Formula  Case  Theory  Remark  Result
OH-terminated α-cristobalite SiO2(101) (4.9 single silanols/nm²)  etch step (*O)3Si(OH) + COF2(g) → (*O)3SiF + COF(OH)(g) (COF2 replacing OH), in-plane supercell area: 1.63 nm2  HSE06-D3(BJ)//r²SCAN+rVV10  r2SCAN+rVV10 missed its lab check on barriers  Ea from the adsorbed state 1.27 eV; energy of the transition state relative to the isolated reactants 0.88 eV; reverse activation energy from the adsorbed products 2.30 eV
dimerized Si(100)-(2×1) surface saturated with one H atom per dimer atom  reaction Si-H* + Ru(dmbd)(CO)3 → Si-Ru(CO)3(dmbd·H)* (Ru(dmbd)(CO)3 = tricarbonyl(2,3-dimethylbutadiene)ruthenium), 1.18 nm² periodic slab model  r²SCAN+rVV10  this method missed its lab check on barriers; the saddle may be that of another motion  activation barrier relative to the adsorbed state 1.47 eV; apparent barrier (transition state vs. separated reactants) 0.91 eV
bare cubic TaN(100), distorted  reaction Ru(dmpd)2 → C14H21Ru* + H* (by C-H scission, on the surface's metal atoms; Ru(dmpd)2 = bis(2,4-dimethylpentadienyl)ruthenium), 1.54 nm² cell  RPBE//r²SCAN+rVV10  r2SCAN+rVV10 missed its lab check on barriers; includes a rearrangement of the surface; its electronic state is in doubt; other bonds change too; the adsorbed molecule has a nearly broken bond; the ideal slab's distortion is peculiar to this cell  activation barrier relative to the adsorbed state 0.33 eV
Ru(0001) with 1.0 Br/nm² on the terrace  etch step *RuBr + *Br → RuBr2(g) (the Ru is an adatom, and takes Br from the terrace), in-plane supercell area: 1.01 nm2  r²SCAN+rVV10  not checked against measurements; a higher saddle may lie on the way  kinetic barrier 0.21 eV; reverse activation energy from the adsorbed products 0.23 eV
a-Y2Si2O7  reaction Si-O + H2O → Si-OH + H-O of one molecule with one Si-O bond, for cleavage of an individual 1.62 Å Si–O bond chosen for a low-lying transition state, target Si bearing 4 O, departing O shared by 1 Si and 2 Y at 94° and 126° to that bond  PBE0-D3(BJ) on r²SCAN+rVV10 geometries  barely checked against measurements; a learned potential made the glass; other bonds change too; probably about 0.2 eV too low, to judge by coupled cluster on molecules; the search is unsure in glasses with a metal; includes the molecule's move from another atom, where it may react more easily; the attacked bond doesn't fully break  activation energy relative to the molecule's lowest-energy state next to the bond 1.29 eV
bare monoclinic HfO2(-111)  etch step PF3(g) → F (on 1 Hf) + PF2 (on 2 Hf and 1 O) (PF3 breaking its P-F bond), 1.31 nm² cell  rev-vdW-DF2//r²SCAN+rVV10  not checked against measurements; the path starts from an adduct; the saddle covers only a later part of the step  Ea from the adsorbed state 0.03 eV; energy of the transition state relative to the isolated reactants -1.09 eV; overall energy barrier (largest energy rise from any state to any later state) 0.03 eV
Si0.5Ge0.5(100)-(2×1), with one F on each dimer atom  etch step F2(g) → F (on a further Si) + F (on its neighbour Ge and a further Si), with the surface's Ge-Si parted (the first reaction of F2 near the Ge-Ge back bond of (*Ge)GeF3; once the site has reacted with 2 F2), 1.22 nm² cell  r²SCAN+rVV10  this method missed its lab check on barriers; another bond may react more easily; one random arrangement of the alloy; the saddle may be that of another motion  Ea from the adsorbed state 0.05 eV; energy of the transition state relative to the isolated reactants -0.16 eV; barrier height for the reverse reaction 5.72 eV; overall energy barrier (largest energy rise from any state to any later state) 0.05 eV
OH-covered Cu2O(100) (5.6 bridging OH per nm²), a model for native Cu oxide  reaction SiMe3(NMe2) → SiMe3* + NMe2* (with further changes of bonds; SiMe3(NMe2) = (dimethylamino)trimethylsilane), 1.43 nm² periodic slab model  HSE06-D3(BJ)//r²SCAN+rVV10  r2SCAN+rVV10 missed its lab check on barriers  activation barrier relative to the adsorbed state 1.60 eV; apparent barrier (transition state vs. separated reactants) 0.54 eV
clean TiN(100) surface  reaction [C3H7O]* + Ru(EtCp)2 → EtCp* + [C3H7O]Ru(EtCp) (Ru(EtCp)2 = bis(ethylcyclopentadienyl)ruthenium) at a full inhibitor layer of isopropanol (bound by iPrOH → C3H7O* + ½ H2; 5.0 per nm²), 1.78 nm² periodic slab model  rev-vdW-DF2//r²SCAN+rVV10  not checked against measurements; from a constrained structure, not a true saddle; its electronic state is in doubt  activation barrier relative to the adsorbed state 9.06 eV
clean (010)-oriented β-Ga2O3 slab  ligand transfer O* + NbF5 → O-NbF4* + F*, which hands F to a top Ga atom (originally bonded to 3 O), in-plane supercell area: 1.37 nm2  RPBE//r²SCAN+rVV10  not checked against measurements; a higher saddle may lie on the way; a ligand has nearly transferred in the adsorbed state; the saddle may be that of another motion; the surface is metastable, as it has a lower form  Ea from the adsorbed state 0.03 eV
otherwise adsorbate-free GaN(11-20) surface  reaction H2(g) + C2H5* → H* + C2H6(g) (exchange with a surface group; the molecule's H atom bonds to the surface group's C atom, and the rest of the molecule stays on the surface) at a surface Ga atom, with an H-terminated N neighbour, 1.14 nm² supercell  rev-vdW-DF2//r²SCAN+rVV10  not checked against measurements  Ea from the adsorbed state 1.56 eV; apparent activation energy (TS relative to the separated reactants) 1.46 eV; reverse activation energy from the adsorbed products 1.83 eV; effective energy barrier including the desorption step (largest climb from any state to any later state) 1.56 eV
AlN (10-10) surface, NH2:Al = 1:1 and H:N = 1:1 in the top layer, NH2 on Al and H on N  reaction N-AlMe(OiPr)* + H → N-AlMe* + iPrOH (ligand's removal by a hydrogen atom; following N-H* + AlMe2(OiPr) → N-AlMe(OiPr)* + CH4; the grafted Al is bonded to one N and one NH2 of the surface), 0.93 nm² simulation cell  r²SCAN+rVV10  not checked against measurements  Ea from the adsorbed state 0.65 eV; apparent activation energy (TS relative to the separated reactants) 0.36 eV; reverse activation energy from the adsorbed products 0.03 eV; effective energy barrier including the desorption step (largest climb from any state to any later state) 0.97 eV
RuAl(110), terrace coverage 9.0 F/nm²  etch step *AlF2 + *F → AlF3(g) (the Al is an adatom, and takes F from the terrace), in-plane supercell area: 1.00 nm2  RPBE//r²SCAN+rVV10  not checked against measurements; its electronic state is in doubt; other bonds change too; r2SCAN+rVV10's magnetism here may be an artefact  activation barrier from the start of the path 0.95 eV; reverse activation energy from the adsorbed products 0.61 eV; overall activation barrier including product desorption (maximum energy increase from any state to a subsequent one) 1.11 eV
amorphous Al2O3 with 7.2 OH per nm²  reaction O-H* + Mo(NtBu)2(NMe2)2 → O-Mo(NtBu)2(NMe2)* + HNMe2 (Mo(NtBu)2(NMe2)2 = bis(tert-butylimido)bis(dimethylamido)molybdenum) at a full inhibitor layer of acetylacetone (enol) (bound by Hacac + OH* → C5H7O2* + H2O; 3.6 per nm²), less one molecule per cell,, 1.11 nm² cell  optB88-vdW//r²SCAN+rVV10  not checked against measurements; a lower path may exist; crowded by its periodic images; one patch of a glass that a learned potential made; the slab has a lower form  activation barrier relative to the adsorbed state 2.00 eV
HfF4(100)  ligand transfer F* + BBr3 → Br* + BFBr2, which hands Br to a top Hf atom (originally bonded to 6 F), 1.52 nm² cell  ωB97M-V//r²SCAN+rVV10  r2SCAN+rVV10 missed its lab check on barriers; a lower path may exist  Ea from the adsorbed state 0.35 eV; energy of the transition state relative to the isolated reactants -0.35 eV; reverse activation energy from the adsorbed products 0.35 eV; overall activation barrier including product desorption (maximum energy increase from any state to a subsequent one) 0.35 eV
otherwise H-terminated Ge(110)  reaction Br* + H* → HBr(g) (recombinative desorption) at two bonded surface atoms (Ge-Br and Sn-H), 1.36 nm² simulation cell  r²SCAN+rVV10  this method missed its lab check on barriers  ΔE‡ 1.68 eV; reverse activation energy from the adsorbed products 0.14 eV; effective energy barrier including the desorption step (largest climb from any state to any later state) 1.84 eV
otherwise H-covered Si(001)-2×1, with one Sb atom just under the site  reaction Cl* + H* → HCl(g) (recombinative desorption) at the two atoms of one dimer (Si-Cl and Si-H), 2.36 nm² cell  RPBE//r²SCAN+rVV10  r2SCAN+rVV10 missed its lab check on barriers  ΔE‡ 1.93 eV; reverse activation energy from the adsorbed products 0.21 eV; effective energy barrier including the desorption step (largest climb from any state to any later state) 1.93 eV
Nb(110) with 0.8 Cl/nm² on the terrace  etch step *Nb + *Cl → NbCl(g) (the Nb is an adatom, and takes Cl from the terrace), in-plane supercell area: 1.23 nm2  RPBE//r²SCAN+rVV10  not checked against measurements; its electronic state is in doubt; the saddle may be that of another motion  kinetic barrier 0.36 eV; reverse activation energy from an intermediate 0.20 eV
zinc-blende ZnS(110), with one H2S for each top Zn, a third of them split into SH and H  etch step *Zn + *SH + HBr(g) → *Zn-Br + H2S(g) (HBr turning SH into H2S), in-plane supercell area: 1.22 nm2  r²SCAN+rVV10  not checked against measurements; a barrierless path may exist; the reference surface relaxed to a lower form; the saddle covers only part of the step  Ea from an intermediate 0.39 eV; energy of the transition state relative to the isolated reactants -0.12 eV
hydrogen-terminated Ge(001)-2×1 surface, in-plane strain −3.0% (positive = tensile)  reaction H* + H* → H2(g) (recombinative desorption) at the two atoms of one dimer (Ge-H and Ge-H), 2.41 nm² simulation cell  r²SCAN+rVV10  this method missed its lab check on barriers  ΔE‡ 2.21 eV; reverse activation energy from the adsorbed products 0.88 eV
amorphous Ta2O5 with 4.7 OH/nm²  reaction O-H* + Ru(EtCp)(dmpd) → O-Ru(dmpd)* + EtCpH (Ru(EtCp)(dmpd) = (2,4-dimethylpentadienyl)(ethylcyclopentadienyl)ruthenium), 1.27 nm² periodic slab model  HSE06-D3(BJ)//r²SCAN+rVV10  r2SCAN+rVV10 missed its lab check on barriers; one patch of a glass that a learned potential made; the saddle may be that of another motion; the slab has a lower form  activation barrier relative to the adsorbed state 1.64 eV; apparent barrier (transition state vs. separated reactants) -0.04 eV
clean (110) facet of Mo  reaction Mo(NMe2)4 → Mo(NMe2)3* + NMe2* (Mo(NMe2)4 = tetrakis(dimethylamido)molybdenum) at a full inhibitor layer of aniline (bound by aniline → C6H6N* + ½ H2; 2.6 per nm²), less one molecule per cell,, 1.54 nm² periodic slab model  optB88-vdW//r²SCAN+rVV10  not checked against measurements; an unconfirmed saddle; its electronic state is in doubt  activation barrier relative to the adsorbed state 1.33 eV
amorphous SiCN:H with a hydrogen content of 39 at.% (simulation cell Si36N22C28H54)  reaction Si-CH3 + H2O → Si-OH + CH4 of one molecule with one Si-CH3 bond, for the bond with the lowest-lying transition state identified  PBE0-D3(BJ) on r²SCAN+rVV10 geometries  barely checked against measurements; the glass is a bond-switching model; probably about 0.2 eV too low, to judge by coupled cluster on molecules  activation energy relative to the molecule's lowest-energy state next to the bond 2.00 eV
H-covered GaP(001)-2×2  reaction AsH3(g) + H* → AsH2* + H2(g) (exchange with a surface group; the molecule's H atom bonds to the surface group's H atom, and the rest of the molecule stays on the surface) at a surface P atom, one H on each dimer, 1.18 nm² cell  rev-vdW-DF2//r²SCAN+rVV10  not checked against measurements  Ea from the adsorbed state 1.21 eV; apparent activation energy (TS relative to the separated reactants) 0.96 eV; reverse activation energy from the adsorbed products 0.71 eV; effective energy barrier including the desorption step (largest climb from any state to any later state) 1.21 eV